{"compound": "tetrabromostannane", "space_group": "No. 15", "system": "P = 8 GPa", "method": "r2SCAN+D3(BJ)", "electron effective mass [m_e]": 0.43}
{"compound": "BBe2HO3", "space_group": "No. 167", "system": "biaxially strained by +3% in the (0001) plane, cell otherwise fixed", "method": "mTASK", "electron effective mass [m_e]": 3.14}
{"compound": "Cl6Cs2RhTl", "space_group": "No. 225", "method": "DFT (PBEsol)", "electron effective mass [m_e]": 0.40}
{"compound": "C14H10N4O4", "space_group": "No. 2", "system": "uniaxially strained by -2.4% along [100], zero transverse strain", "method": "rVV10", "electron effective mass [m_e]": 3.53}